Simulation summary

## gas-phase dissociation V(O)Me2 → V(O)Me + CH3
PBE0-D3(BJ)//ωB97X-D3(BJ) results
remark: not checked against measurements
bond dissociation energy at 0 K: 2.43 eV

## In-Ga-Zn oxide (amorphous, 1:1:2 metal atomic ratio), O atom (bonded to 1 In and 3 Zn; 3.15 Å from the defect) at an O vacancy holding one H (charge +1; as H on metal; the missing O was bonded to 1 In, 1 Ga and 2 Zn; nearest metals Zn at 2.0 Å, Zn at 2.0 Å, In at 2.2 Å, Ga at 2.5 Å and Zn at 3.4 Å)
HSE06 on r²SCAN geometries results
remark: such values missed their lab check; a learned potential made the glass
C_Q (e²qQ/h) of ¹⁷O: 4.22 MHz

## a-InGaZnO4 model prepared by cooling at 270 K/ps, Zn atom (neighbours O at 1.88, 1.95, 2.02 and 2.17 Å; nearest metal Ga at 2.83 Å), defect-free, melt-quenched sample 1
LAK ΔSCF on r²SCAN geometries results
remark: not checked against measurements; a learned potential made the glass
core-electron binding energy shift ΔCEBE of Zn 2p from the Zn mean in the defect-free film: 0.15 eV

## tetragonal BaCu8As4 (#87), relaxed using the r2SCAN functional
r²SCAN with spin–orbit coupling + Boltzmann transport with a constant mean free path results
remark: not checked against measurements
transverse Lorentz-force magnetoresistance Δρ/ρ (mean over three axes, B × MFP = 100 T nm): 2.2 %
transverse Lorentz-force magnetoresistance Δρ/ρ (mean over three axes, B × MFP = 1000 T nm): 53 %
longitudinal Lorentz-force magnetoresistance Δρ/ρ0 (three-axis mean, B × mean free path = 100 T nm): 1.1 %
longitudinal Lorentz-force magnetoresistance Δρ/ρ0 (three-axis mean, B × mean free path = 1000 T nm): 22 %

## disordered RuO2 layer on Ru(0001), with 3.8 OH per nm² (a model of ruthenium's native oxide), MoCl5 adsorbed on a full inhibitor layer of (dimethylamino)trimethylsilane (bound by SiMe3(NMe2) + H* → SiC3H9* + C2H7N; 2.5 per nm²), less one molecule per cell,, 1.57 nm² cell
r²SCAN+rVV10 results
remark: one patch of a glass that a learned potential made
shortest Cl–Ru distance between the molecule and the surface (Cl in the molecule, Ru in the surface): 2.35 Å
shortest Mo–O distance between the molecule and the surface (Mo in the molecule, O in the surface): 1.74 Å
height of the precursor Mo atom above the topmost heavy atom of the undisturbed layer: 0.0 Å
q_Bader of the adsorbed molecule: -0.15 e

## the third intermediate in the aqueous cleavage of the Si-O bond of Si(OH)2F-OSiH3 (a cluster model of SiO2) by acid hydrolysis with H3O⁺, 4 further explicit waters, etchant at 1 mol/L, associative path; at this point: adduct
ωB97M-V/SMD//B3LYP-D4 results
Wiberg bond index (WBI) for the Si-O bond to the departing group: 0.37
IAO charge on the central Si atom: 1.93 e
IAO charge on the leaving O: -0.83 e

## dissociation of adsorbed CH2ICHO into adsorbed CH2ICO and H on Ru(0001)
harmonic transition-state theory on r²SCAN+rVV10//rev-vdW-DF2 results
remark: the same calculation in rev-vdW-DF2 missed its lab check on barriers; a reactant or product has no intact minimum; further bonds break past the saddle
200 °C forward rate constant, log10(k/s⁻¹): 13.0
300 °C forward rate constant, log10(k/s⁻¹): 13.1
400 °C forward rate constant, log10(k/s⁻¹): 13.1
log10 of the reactive sticking coefficient at 300 °C: 0.0

## gaseous HSCH2CH2SH, name: 1,2-ethanedithiol
r²SCAN-D4//ωB97X-D3(BJ) results
adiabatic IP: 8.26 eV

## amorphous In2O3, O atom (bonded to 4 In; 2.79 Å from the defect) at interstitial H (charge +1; as a hydroxyl; nearest metals In at 2.5 Å, In at 2.6 Å, In at 2.7 Å, In at 2.7 Å and In at 2.7 Å)
LAK on r²SCAN geometries results
remark: such values missed their lab check; a learned potential made the glass; the sign means little, as η is near 1
C_Q (e²qQ/h) of ¹⁷O: -1.79 MHz

## YPd3S4 (Pm-3n), r2SCAN structure
DFT-PBEsol results
average Fermi velocity: 3.51 ×10⁵ m/s

## monoclinic zirconia (#14), Rh dopant on a Zr site (Rh(Zr)), total spin moment of 2 μB in the +1 charge state and 1 μB in the 0 charge state
hybrid DFT (HSE06) results
remark: such values missed their lab check
Franck–Condon relaxation energy in charge state +1 after a vertical transition from charge state 0: 0.77 eV
HR factor, q = +1, starting at the q = 0 geometry: 18
effective vibrational quantum ħΩ at charge +1 along the generalized coordinate Q between charge states +1 and 0: 34 meV
Franck–Condon relaxation energy in charge state 0 after a vertical transition from charge state +1: 0.89 eV
HR factor, q = 0, starting at the q = +1 geometry: 21
effective vibrational quantum ħΩ at charge 0 along the generalized coordinate Q between charge states +1 and 0: 35 meV

## Ti-decorated Σ5 (210)[001] symmetric tilt grain boundary in bcc Mo, substituted for Mo, areal solute concentration 1.13 atoms/nm²
PBEsol + Landauer transport results
remark: the same calculation in r2SCAN missed its lab check on pure metals' clean boundaries; the solute hardly binds there; the solute's site lies off the boundary plane; may not be converged
excess specific resistance relative to the clean boundary: 0.034 fΩ m²
ASR (area-specific resistance): 0.942 fΩ m²
mean electron reflectance: 54.1 %
G/A (Landauer): 0.5746 ×10¹⁵ S/m²

## the aqueous half-reaction [Co(NH3)2(H2O)4]³⁺ + e⁻ ⇌ [Co(NH3)2(H2O)4]²⁺
LC-ωPBE-D3(BJ)/SMD//B3LYP-D4 with no outer waters and a literature proton hydration energy results
remark: the same calculation in ωB97M-V/SMD missed its lab check; the method's mean absolute error on like measurements is 0.44 V
standard potential E° vs. SHE: 1.83 V

## Be-Ge co-doped wurtzite AlN with 16.7% Be and 16.7% Ge on the cation sites, no applied stress, one SQS realization with cell contents Al32Be8Ge8N48, uniformly poled (one domain)
r²SCAN+rVV10 results
e33 (clamped-ion): -0.52 C/m2
e33^int: 1.68 C/m2
unrelaxed-ion elastic constant C33: 492 GPa

## aluminum-doped TiO2 anatase (2 Al in place of titanium and 1 vacant oxygen site in 12 formula units), one special quasirandom structure, stress-free, space group P1, ideal anatase axes ordered a ≤ b, monodomain, fixed strain, T = 0 K
DFT (LDA) results
remark: the same calculation in r2SCAN+rVV10 missed its lab check
mean static relative permittivity: 28.5
static dielectric constant ε0 in the a direction: 29.1
b-axis static k value: 35.9
c-axis static dielectric constant: 20.4

## gaseous Mo(OAc)2, name: bis(acetato)molybdenum
ωB97M-V without VV10//ωB97X-D3(BJ) results
electric dipole moment: 0.00 D

## fully passivated Ge(100)-2×1 with one OH on each dimer atom along one side of the row and one H on each along the other, band of the rock of CH3 bonded to C (the 2nd highest in wavenumber of 3 such; 3 modes per cell) at the reacting site after the step O-H* + Hf(NEtMe)4 → O-Hf(NEtMe)3* + HNEtMe, cell covering 1.3 square nanometres
r²SCAN+rVV10 results
remark: the product may have lower forms
relative contribution of the named vibration to the band: 26 %

## SiO2 on the polar faces of 4H-SiC, Si atom (bonded to 4 O at 1.53 to 1.69 Å; 1.5 Å from the defect's centre; 3.7 Å into the amorphous SiO2 from the interface at the Si face (0001) of 4H-SiC) at an O dangling bond (backed by one Si) (charge -1; 3.4 Å into the amorphous SiO2 from the interface at the Si face (0001) of 4H-SiC) in a stack
r²SCAN ΔSCF on HSE06 geometries results
remark: atoms' shifts narrowly missed their lab check; one small model of the interface; the frozen core made Si's shifts 12% too large in test molecules
Si 2p binding energy shift with respect to the same atom without the defect: -2.40 eV

## interstitial H2O (molecular or as 2 OH) in a-In-Ga-Zn-O with In:Ga:Zn = 1:2:1, at a site beside a void where it rests at charge 0 as two hydroxyls, with O bonded to Ga at 1.94 Å, Zn at 2.23 Å, In at 2.29 Å, and O bonded to Ga at 2.10 Å, Ga at 2.13 Å, Zn at 2.44 Å, Fermi level at the conduction band minimum, against water vapour
HISS results
remark: a learned potential made the glass; not checked against measurements, and a related check on crystals missed; without dispersion; one site in one model
charged-state formation energy (q = 0): -0.24 eV

## In-Ga-Zn oxide (amorphous, 1:3:2 metal atomic ratio), O atom (bonded to 1 In and 2 Ga; 2.93 Å from the defect) at interstitial H (charge +1; as a hydroxyl; nearest metals Ga at 2.4 Å, Zn at 2.5 Å, Ga at 2.9 Å, In at 3.0 Å and In at 3.0 Å)
LAK on r²SCAN geometries results
remark: such values missed their lab check; a learned potential made the glass
C_Q (e²qQ/h) of ¹⁷O: 5.31 MHz

## gaseous Rh(allyl)(CO)2⁻, doublet, anion of: (allyl)dicarbonylrhodium
ωB97X-D3(BJ) results
lowest CO ligand spin population (Hirshfeld): 0.21
highest Hirshfeld spin population on one carbonyl ligand: 0.28

## gas-phase reaction BiH2(NEtMe) → BiH2 + NEtMe
a collision-limit estimate on r²SCAN-D4//PBE0-D3(BJ) results
remark: not checked against measurements
upper limit of log10 k∞ (k∞ in s⁻¹) at 200 °C: 3.1
upper limit of log10 k∞ (k∞ in s⁻¹) at 300 °C: 5.7
upper limit of log10 k∞ (k∞ in s⁻¹) at 400 °C: 7.6

## the gas-phase ion-pair formation e⁻ + GaMe(NMe2) → GaMe⁺ + NMe2⁻ + e⁻
r²SCAN-D4//ωB97X-D3(BJ) results
remark: not checked against measurements
0 K thermochemical threshold energy: 8.91 eV

## cubic tantalum nitride (TaN) (#225), shear plane (001), shear direction [110], remaining stresses zero
DFT (r2SCAN) results
remark: in r2SCAN the structure is unstable, or nearly so, even before it's strained
ε⊥ (normal to the slip plane) at shear strain γ = 1.4%: 0.0 %
ε⊥ (normal to the slip plane) at shear strain γ = 3.5%: 0.0 %
ε⊥ (normal to the slip plane) at shear strain γ = 7%: 0.0 %
ε⊥ (normal to the slip plane) at shear strain γ = 10.5%: 0.1 %
ε⊥ (normal to the slip plane) at shear strain γ = 14%: 0.2 %
ε⊥ (normal to the slip plane) at shear strain γ = 15.8%: 0.2 %

## AlF3/α-AlF3(01-12) with one AlF3 unit added, reaction Al* + 3 F* + 2 H2(g) → AlH2F(g) + 2 HF(g) at the added Al atom (originally bonded to 5 F), simulation cell with a 1.92 nm² cross-section parallel to the surface
rev-vdW-DF2//r²SCAN+rVV10 results
remark: r2SCAN+rVV10 missed its lab check on which materials etch
overall reaction energy per atom removed: 6.14 eV

## monoclinic hafnium oxide (#14), O vacancy (V(O)), charge -1, spin 1/2, on the O site with 4 Hf at a mean 2.20 Å, about C1 symmetry, nucleus: Hf with 6 O at 2.09 to 2.21 Å, 3.26 Å from the atom with the most spin
r²SCAN on HSE06 geometries results
remark: hardly checked against measurements for such a metal; the orbital term is left out, and may be large; the isotropic part lacks core polarization
isotropic hyperfine coupling constant of ¹⁷⁷Hf: -20.7 MHz
axial part (A∥ − A_iso)/2 of the ¹⁷⁷Hf hyperfine tensor: 6.71 MHz

## Si-CH3-terminated amorphous SiO2 (4.1 groups per nm²), reaction SiMe3(NMe2) → SiMe3* + NMe2* (opening one of the surface's Si-O bonds; SiMe3(NMe2) = (dimethylamino)trimethylsilane), surface cell area 1.45 nm², p = 10 Pa
transition-state theory on rev-vdW-DF2//r²SCAN+rVV10 results
remark: this method missed its lab check on sticking probabilities; a higher saddle may lie on the way; an unconfirmed saddle; may include the release of crowding strain; one patch of a glass that a learned potential made; the slab may have a lower form; with estimated vibrations
kB T² d ln k/dT for the reaction from the adsorbed state at 250 °C: 1.58 eV
log10 of the first-order rate constant for reaction of the adsorbed species, in s⁻¹, at 250 °C: -4.3
log10 of the rate constant of the reverse reaction in s⁻¹ at 250 °C: 12.3
log10(r_fwd / s⁻¹) per site at 250 °C, reverse reaction neglected: -12.6

## bare NiAl(110), O atom (bonded to H and C) of intact adsorbed EtCOOH, coverage 1.08 per nm²
r²SCAN ΔSCF on r²SCAN+rVV10 geometries results
remark: not checked against measurements
core-level O 1s binding-energy shift (relative to O bonded to H and C in gaseous EtCOOH, after adding the adsorbate-free surface's work function): -1.49 eV
initial-state part of the O 1s shift (relative to O bonded to H and C in gaseous EtCOOH, after adding the adsorbate-free surface's work function): 1.59 eV
final-state (screening) part of the O 1s shift (relative to O bonded to H and C in gaseous EtCOOH, after adding the adsorbate-free surface's work function): -3.08 eV

## amorphous Ga2O3, O atom (bonded to 3 Ga; 3.68 Å from the defect) at an O vacancy (charge +2; the missing O was bonded to 3 Ga; nearest metals Ga at 2.4 Å, Ga at 2.5 Å, Ga at 2.6 Å, Ga at 3.5 Å and Ga at 3.5 Å)
LAK on r²SCAN geometries results
remark: such values missed their lab check; a learned potential made the glass; includes a lasting rearrangement of the glass
C_Q (e²qQ/h) of ¹⁷O: 3.45 MHz

## individual Co ad-atom on Co(0001) whose topmost layer has one in four atoms replaced by Zr
transition-state theory on r²SCAN+rVV10 with RPBE's prefactor results
remark: not checked against measurements; the added element's arrangement is assumed; the prefactor is assumed, and may be tenfold off
Γex per path for adatom exchange with a surface atom at 25 °C: 5e-13 s⁻¹
Γex per path for adatom exchange with a surface atom at 100 °C: 5.8e-08 s⁻¹
Γex per path for adatom exchange with a surface atom at 250 °C: 0.035 s⁻¹
Γex per path for adatom exchange with a surface atom at 400 °C: 55 s⁻¹

## In-Ga-Zn oxide (amorphous, 5:1:3 metal atomic ratio), Zn atom (bonded to 4 O; 3.71 Å from the defect) at an O vacancy holding one H (charge +1; as H on metal; the missing O was bonded to 3 In and 1 Zn; nearest metals Zn at 1.8 Å, In at 2.2 Å, In at 2.3 Å, In at 2.5 Å and In at 3.6 Å)
HSE06 on r²SCAN geometries results
remark: such values missed their lab check; a learned potential made the glass
nuclear quadrupole coupling constant C_Q of ⁶⁷Zn: 18.5 MHz

## dissociative electron ionisation of an isolated CClI molecule into CCl⁺, atomic iodine and 2 outgoing electrons
ωB97M-V//ωB97X-D3(BJ) results
0 K thermochemical threshold energy: 10.62 eV